Calculated properties

InAsO3 (R3m)
functional: MACE-MPA-0 (machine-learned potential)
remark: without LO-TO splitting
highest Γ-point phonon frequency: 703 cm⁻¹